Simulation summary

When orthorhombic BaSrAlGe in Amm2 is calculated with DFT-HSE06, the lowest optical phonon at the zone centre (negative if imaginary) is 80.37 cm⁻¹.